DFT results

At the r2SCAN level, the (112) facet of W2NiB2 (#71) shows an adsorption energy of whole H2S in r2SCAN of -1.31 eV.

According to r2SCAN, the (001) facet of La5Pd2Sb (#140) has an adsorption energy of whole H2S in r2SCAN of -0.70 eV.

At the r2SCAN level, the (312) surface of Fe5Ni7 (C2/m) shows an adsorption energy of whole H2S in r2SCAN of -0.63 eV.

According to r2SCAN, the (121) facet of Ca3Pd4P4 (#71) has an adsorption energy of whole H2S in r2SCAN of -0.57 eV.

According to r2SCAN, the (101) surface of LaPd2Ga (Pnma) has an adsorption energy of whole H2S in r2SCAN of -0.73 eV.

At the r2SCAN level, the (11-21) facet of SrPd2Ga3 (#191) shows an adsorption energy of whole H2S in r2SCAN of -0.51 eV.

At the r2SCAN level, the (110) surface of BaPd2Zn3 (Cmcm) shows an adsorption energy of whole H2S in r2SCAN of -0.75 eV.

According to r2SCAN, the (10-14) surface of WNiP2 (P63/mmc) has an adsorption energy of whole H2S in r2SCAN of -0.90 eV.

According to r2SCAN, the (010) facet of Fe3Pt13 (#38) has an adsorption energy of whole H2S in r2SCAN of -0.58 eV.

At the r2SCAN level, the (201) facet of Mg2MnPd5 (#55) shows an adsorption energy of whole H2S in r2SCAN of -0.47 eV.

At the r2SCAN level, the (121) facet of Sc3Ni4Si4 (#71) shows an adsorption energy of whole H2S in r2SCAN of -0.78 eV.

According to r2SCAN, the (114) facet of D023 Pd3In has an adsorption energy of whole H2S in r2SCAN of -0.81 eV.